## cyclo[C(C(CH)(CH3))CHCHC(CH2)CHCH]* + O* → cyclo[C(C(C)(CH3))CHCHC(CH2)CHCH]* + OH* on Ru(10-11)
rev-vdW-DF2 results
C-H distance in the transition state (breaking bond): 1.34 Å
H-O distance in the transition state (forming bond): 1.32 Å
magnitude of the transition state's imaginary frequency (rigid slab): 1465 cm-1
net Bader charge on the adsorbate in the transition state: -1.62 e
zero-point correction to the forward barrier: -0.15 eV

## the reaction CH3CHC* → CH2CHC* + H* on Si-terminated TaSi2(10-12)
rev-vdW-DF2 results
C-H distance in the transition state (breaking bond): 1.63 Å
magnitude of the transition state's imaginary frequency (rigid slab): 846 cm-1
net Bader charge on the adsorbate in the transition state: -1.89 e
zero-point correction to the forward barrier: -0.16 eV

## loss of one H atom from adsorbed CH2C(O)O to the Rh(211) surface, leaving CHC(O)O* and H*
rev-vdW-DF2 results
C-H distance in the transition state (breaking bond): 1.60 Å
magnitude of the transition state's imaginary frequency (rigid slab): 820 cm-1
net Bader charge on the adsorbate in the transition state: -0.78 e
zero-point correction to the forward barrier: -0.16 eV

## the reaction Mo(acac)* + O* → Mo(CH3C(O)CHC(CH2)O)* + OH* on Mo(321), acac: acetylacetonate
rev-vdW-DF2 results
remark: the barrier may be too low, as DFT didn't follow the whole path
C-H distance in the transition state (breaking bond): 1.56 Å
H-O distance in the transition state (forming bond): 1.13 Å
magnitude of the transition state's imaginary frequency (rigid slab): 823 cm-1
net Bader charge on the adsorbate in the transition state: -2.14 e
zero-point correction to the forward barrier: -0.09 eV

## surface reaction C5H5* → cyclo[CCHCHCHCH]* + H* over Ir(211)
rev-vdW-DF2 results
C-H distance in the transition state (breaking bond): 1.48 Å
magnitude of the transition state's imaginary frequency (rigid slab): 790 cm-1
net Bader charge on the adsorbate in the transition state: -0.20 e
zero-point correction to the forward barrier: -0.18 eV

## ethylcyclopentadienyl dissociation to cyclo[C(CHCH3)CHCHCHCH] + H (all species adsorbed on Ni(111))
rev-vdW-DF2 results
C-H distance in the transition state (breaking bond): 1.45 Å
magnitude of the transition state's imaginary frequency (rigid slab): 774 cm-1
net Bader charge on the adsorbate in the transition state: -0.37 e
zero-point correction to the forward barrier: -0.17 eV

## bond-breaking step that turns adsorbed CH2CHCHC into adsorbed CHCHCHC plus hydrogen adatom on Al/Rh-terminated RhAl(110)
rev-vdW-DF2 results
C-H distance in the transition state (breaking bond): 1.57 Å
magnitude of the transition state's imaginary frequency (rigid slab): 693 cm-1
net Bader charge on the adsorbate in the transition state: -1.36 e
zero-point correction to the forward barrier: -0.19 eV

## the reaction CH2NCH* → CH2NC* + H* on Cu(111)
rev-vdW-DF2 results
C-H distance in the transition state (breaking bond): 1.45 Å
magnitude of the transition state's imaginary frequency (rigid slab): 528 cm-1
net Bader charge on the adsorbate in the transition state: -0.52 e
zero-point correction to the forward barrier: -0.21 eV

## elementary step *CH3CH2C → *CH3CHC + *H on tetragonal-phase MoSi2(110) with mixed Mo/Si termination
rev-vdW-DF2 results
C-H distance in the transition state (breaking bond): 1.76 Å
magnitude of the transition state's imaginary frequency (rigid slab): 652 cm-1
net Bader charge on the adsorbate in the transition state: -1.68 e
zero-point correction to the forward barrier: -0.15 eV

## bond-breaking step that turns adsorbed CH3CHCH into adsorbed CH2CHCH plus hydrogen adatom on N/Ti-terminated TiN(100)
rev-vdW-DF2 results
C-H distance in the transition state (breaking bond): 1.62 Å
magnitude of the transition state's imaginary frequency (rigid slab): 629 cm-1
net Bader charge on the adsorbate in the transition state: -0.59 e
zero-point correction to the forward barrier: -0.14 eV